{"formula": "amorphous InGaZnO4", "case": "O atom (bonded to 2 In and 1 Zn; 2.86 Å from the defect) at an O vacancy (charge +2; the missing O was bonded to 1 In, 1 Ga and 1 Zn; nearest metals Zn at 2.0 Å, Ga at 2.3 Å, In at 2.5 Å, Ga at 3.1 Å and Ga at 3.3 Å)", "xc": "HSE06 on r2SCAN geometries", "remark": "such values missed their lab check; a learned potential made the glass", "quadrupole coupling C_Q of ¹⁷O [MHz]": 5.03}
{"formula": "amorphous In-Ga-Zn oxide (In:Ga:Zn = 3:1:2)", "case": "O atom (bonded to 2 In and 2 Zn; to 2 In and 1 Zn without the defect; 3.44 Å from the defect) at interstitial H (charge -1; as a hydroxyl; nearest metals In at 2.4 Å, In at 2.5 Å, Ga at 2.6 Å, Zn at 2.7 Å and Zn at 2.8 Å)", "xc": "DFT-r2SCAN", "remark": "such values missed their lab check; a learned potential made the glass; metals trap two of the electrons, and in HSE06 such forms are almost never as stable as charge +1", "quadrupole coupling C_Q of ¹⁷O [MHz]": 2.70, "field-gradient asymmetry η": 0.67}
{"formula": "Ga₂O₃ (amorphous)", "case": "O atom (bonded to 3 Ga at 1.85 to 1.89 Å), undefected host, quenched structure no. 2", "xc": "DFT-r2SCAN", "remark": "such values missed their lab check; a learned potential made the glass", "quadrupole coupling C_Q of ¹⁷O [MHz]": 5.35, "field-gradient asymmetry η": 0.34}
{"formula": "amorphous In-Ga-Zn oxide (In:Ga:Zn = 1:3:2)", "case": "O atom (bonded to 2 Ga and 1 Zn; 3.01 Å from the defect) at interstitial H (charge +1; as a hydroxyl; nearest metals Ga at 2.5 Å, Zn at 2.6 Å, Zn at 2.6 Å, Zn at 2.7 Å and Zn at 2.7 Å)", "xc": "DFT-r2SCAN", "remark": "such values missed their lab check; a learned potential made the glass", "quadrupole coupling C_Q of ¹⁷O [MHz]": 4.82, "field-gradient asymmetry η": 0.40}
{"formula": "amorphous In-Ga-Zn-O (In:Ga:Zn = 3:1:1)", "case": "O atom (bonded to 2 In and 2 Ga at 1.89 to 2.47 Å), undefected host, quenched structure no. 4", "xc": "r2SCAN with semicore states", "remark": "such values missed their lab check; a learned potential made the glass", "quadrupole coupling C_Q of ¹⁷O [MHz]": 3.62}